DFT results

Compound & Case & Functional & Remark & Bader charge of the reacting Al atom at the transition state [e] & Bader charge of the reacting O atom at the transition state [e] & Bader charge of the reacting Hf atom at the transition state [e] & Bader charge of the reacting Cl atom at the transition state [e] \\
\hline
amorphous Al2O3 surface with an OH density of 7.2 nm⁻² & reaction [C2H3O2]* + HfCl4 → Cl* + [C2H3O2]HfCl3* at a full inhibitor layer of acetic acid (bound by AcOH + OH* → C2H3O2* + H2O; 5.4 per nm²), lateral cell area: 1.11 nm² & r²SCAN+rVV10 & one patch of a glass that a learned potential made; the reference layer relaxed to a lower form; the slab has a lower form & 2.59 & -1.37 & 2.59 & -0.81 \\